Task: estimate the HSE06 hybrid DFT result for hexagonal LaO3H3.
Answer: calculated E_g^dir 5.41 eV

Q: What does HSE06 hybrid DFT give for HgO2 [C2/m]?
A: The calculated E_g^dir is 2.79 eV.